First-principles data

formula & system & functional & remark & result \\
\hline
1,3-CHD(ads) on Ir(111) & chd: 1,3-cyclohexadiene & rev-vdW-DF2 & - & ΔZPE of adsorption 0 eV; net charge of the adsorbed species by Bader analysis -0.07 e; work function change upon adsorption at one adsorbate per 1.03 nm² -1.13 eV; highest adsorbate normal-mode frequency (harmonic approximation) 3035 cm⁻¹ \\
CO adsorbed on Co/Si-terminated CoSi2(110) & - & rev-vdW-DF2 & - & ΔZPE of adsorption 0.08 eV; net charge of the adsorbed species by Bader analysis -0.22 e; work function change upon adsorption at one adsorbate per 1.21 nm² 0.16 eV; highest adsorbate normal-mode frequency (harmonic approximation) 1991 cm⁻¹ \\
adsorbed IrF$_6$ on Al/Ir-terminated IrAl(110) & - & rev-vdW-DF2 & the surface itself rearranges; some starts fell apart, so it may be short-lived & ΔZPE of adsorption -0.02 eV; net charge of the adsorbed species by Bader analysis -2.52 e; work function change upon adsorption at one adsorbate per 1.02 nm² 0.99 eV; highest adsorbate normal-mode frequency (harmonic approximation) 625 cm⁻¹ \\
adsorbed CH$_3$NC(CH$_3$)NCH$_2$ on Al/Co-terminated CoAl(110) & - & rev-vdW-DF2 & - & ΔZPE of adsorption 0.05 eV; net charge of the adsorbed species by Bader analysis -1.44 e; work function change upon adsorption at one adsorbate per 0.91 nm² -0.97 eV; highest adsorbate normal-mode frequency (harmonic approximation) 3033 cm⁻¹ \\
Ru(CH2CHCH2)2(cod) adsorbed on Ru(0001) & cod: 1,5-cyclooctadiene & rev-vdW-DF2 & - & ΔZPE of adsorption -0.12 eV; net charge of the adsorbed species by Bader analysis -0.08 e; work function change upon adsorption at one adsorbate per 1.59 nm² -1.18 eV; highest adsorbate normal-mode frequency (harmonic approximation) 3109 cm⁻¹ \\
Al(iPr-amd)(CH3)2 adsorbed on Al-terminated θ-CuAl2(001) & iPr-amd: N,N'-diisopropylacetamidinate & rev-vdW-DF2 & - & ΔZPE of adsorption 0.01 eV; net charge of the adsorbed species by Bader analysis -1.71 e; work function change upon adsorption at one adsorbate per 1.83 nm² -0.37 eV; highest adsorbate normal-mode frequency (harmonic approximation) 3061 cm⁻¹ \\
HCN* on Cu(111) & - & rev-vdW-DF2 & - & ΔZPE of adsorption 0.03 eV; net charge of the adsorbed species by Bader analysis -0.04 e; work function change upon adsorption at one adsorbate per 0.9 nm² -1.46 eV; highest adsorbate normal-mode frequency (harmonic approximation) 3351 cm⁻¹ \\
SiH$_2$Br$_2$/MoSi$_2$(10$\bar{1}$1) (hexagonal phase, Si termination) & - & rev-vdW-DF2 & - & ΔZPE of adsorption 0.01 eV; net charge of the adsorbed species by Bader analysis -0.01 e; work function change upon adsorption at one adsorbate per 1.07 nm² -0.31 eV; highest adsorbate normal-mode frequency (harmonic approximation) 2209 cm⁻¹ \\
Rh(cod)Cp adsorbed on Rh(111) & cod: 1,5-cyclooctadiene & rev-vdW-DF2 & - & ΔZPE of adsorption -0.06 eV; net charge of the adsorbed species by Bader analysis 0.15 e; work function change upon adsorption at one adsorbate per 1.57 nm² -1.59 eV; highest adsorbate normal-mode frequency (harmonic approximation) 3101 cm⁻¹ \\
SiCl$_2$(CH$_3$)$_2$* on W(110) & - & rev-vdW-DF2 & - & ΔZPE of adsorption 0 eV; net charge of the adsorbed species by Bader analysis -0.06 e; work function change upon adsorption at one adsorbate per 1.14 nm² -1.42 eV; highest adsorbate normal-mode frequency (harmonic approximation) 3038 cm⁻¹ \\
c-C(CH$_2$CH$_3$)CH$_2$CH$_2$CH$_2$CH/Ni(111) & - & rev-vdW-DF2 & - & ΔZPE of adsorption -0.08 eV; net charge of the adsorbed species by Bader analysis -0.21 e; work function change upon adsorption at one adsorbate per 0.85 nm² -1.29 eV; highest adsorbate normal-mode frequency (harmonic approximation) 3008 cm⁻¹ \\
adsorbed CH$_3$Cl on Si-terminated C54-TiSi$_2$(111) & - & rev-vdW-DF2 & - & ΔZPE of adsorption 0.02 eV; net charge of the adsorbed species by Bader analysis -0.02 e; work function change upon adsorption at one adsorbate per 1.36 nm² -0.50 eV; highest adsorbate normal-mode frequency (harmonic approximation) 3087 cm⁻¹ \\
adsorbed CH$_3$CHO on Al/Rh-terminated RhAl(110) & - & rev-vdW-DF2 & - & ΔZPE of adsorption 0.05 eV; net charge of the adsorbed species by Bader analysis -0.79 e; work function change upon adsorption at one adsorbate per 1.01 nm² -0.31 eV; highest adsorbate normal-mode frequency (harmonic approximation) 3024 cm⁻¹ \\
SiFI3 adsorbed on Co/Si-terminated CoSi(100) & - & rev-vdW-DF2 & - & ΔZPE of adsorption -0.01 eV; net charge of the adsorbed species by Bader analysis -0.43 e; work function change upon adsorption at one adsorbate per 1.17 nm² 0.33 eV; highest adsorbate normal-mode frequency (harmonic approximation) 798 cm⁻¹ \\
SiH3Cl adsorbed on Si-terminated TaSi2(10-12) & - & rev-vdW-DF2 & - & ΔZPE of adsorption -0.01 eV; net charge of the adsorbed species by Bader analysis -0.62 e; work function change upon adsorption at one adsorbate per 1.53 nm² 0.05 eV; highest adsorbate normal-mode frequency (harmonic approximation) 2129 cm⁻¹ \\
SiH$_3$Cl* on Mo(110) & - & rev-vdW-DF2 & some starts fell apart, so it may be short-lived & ΔZPE of adsorption -0.06 eV; net charge of the adsorbed species by Bader analysis -0.71 e; work function change upon adsorption at one adsorbate per 1.12 nm² 0.17 eV; highest adsorbate normal-mode frequency (harmonic approximation) 1567 cm⁻¹ \\
AlCp adsorbed on Al-terminated Al3Ti(110) & - & rev-vdW-DF2 & - & ΔZPE of adsorption 0.03 eV; net charge of the adsorbed species by Bader analysis 0.03 e; work function change upon adsorption at one adsorbate per 1.4 nm² -0.48 eV; highest adsorbate normal-mode frequency (harmonic approximation) 3150 cm⁻¹ \\
AlHI2 adsorbed on Al/Ni-terminated NiAl(110) & - & rev-vdW-DF2 & - & ΔZPE of adsorption 0.02 eV; net charge of the adsorbed species by Bader analysis 0.10 e; work function change upon adsorption at one adsorbate per 0.94 nm² 0.18 eV; highest adsorbate normal-mode frequency (harmonic approximation) 1596 cm⁻¹ \\
CH$_3$N(CH$_3$)CH$_2$C(CH$_3$)O adsorbate on NiSi$_2$(111), Si-terminated & - & rev-vdW-DF2 & - & ΔZPE of adsorption 0.09 eV; net charge of the adsorbed species by Bader analysis -1.33 e; work function change upon adsorption at one adsorbate per 1.15 nm² -1.08 eV; highest adsorbate normal-mode frequency (harmonic approximation) 3094 cm⁻¹ \\